Calculated properties

With r2SCAN, we obtain for Cd2Hg2ZnS5 (Imm2) a mean atomic volume of 24.4 Å^3/atom.
With HSE06, we obtain for Pd3CuIn2 (P4/mmm, #123) a lowest zone-center optical phonon frequency (negative if imaginary) of 72.98 cm^-1.
Calculations on AgGaGe5 (P4/mmm, #123) with LAK yield a mean density of states in a window of roughly ±0.2 eV centred on EF of 0.415 states/eV per atom.
With HSE06, we obtain for Hf2Ir (I4/mcm, #140) a mean atomic volume of 20.0 Å^3/atom.
With HSE06, we obtain for YHfPt4Ge2 (P-6m2) a mean density of states in a window of roughly ±0.2 eV centred on EF of 0.135 states/eV per atom.
With r2SCAN, we obtain for VW (P2_1/m, #11) an electron-phonon coupling parameter of 0.457 and an electron mean free path at 300 K of 7.825 nm.
With HSE12, we obtain for Pb4Hg2Se4TeS (Cm) a computed bandgap energy of 0.80 eV.
With optB88-vdW, we obtain for ScTa2Ga4 (I4/mmm, #139) a computed bandgap energy of 0.00 eV.
Calculations on WMnFeAl (F-43m, #216) with r2SCAN+rVV10 yield a computed bandgap energy of 0.00 eV.
With LDA, we obtain for Pt2CuLi (Fm-3m, #225) a computed bandgap energy of 0.00 eV.
With r2SCAN+D3(BJ)-ATM, we obtain for BaZnTe2O7 (Ama2, #40) a computed bandgap energy of 2.44 eV.
With PBEsol+DMFT, we obtain for Cu2SbNS8 (C2, #5) a largest screened d-shell local moment in the paramagnetic phase of 0.009 Bohr magnetons and a maximum instantaneous local moment of a d shell of 0.591 Bohr magnetons.
Calculations on RuWO5 (Amm2, #38) with r2SCAN-L yield a mean density of states in a window of roughly ±0.2 eV centred on EF of 0.250 states/eV per atom.
With r2SCAN+SOC, we obtain for Ti4HfC4 (I4/m) an enthalpy of formation of -1.00 eV/atom.
Calculations on BaY3Al8 (P3m1, #156) with LDA yield a mean density of states in a window of roughly ±0.4 eV centred on EF of 0.556 states/eV per atom.
Calculations on Pt8NiPd (P4/m) (+1.6% biaxial strain in the (001) plane) with LDA yield a mean density of states in a window of roughly ±0.2 eV centred on EF of 1.786 states/eV per atom, a near-EF spin polarization of -16.55 % and a maximum atom-resolved spin moment of 0.651 Bohr magnetons.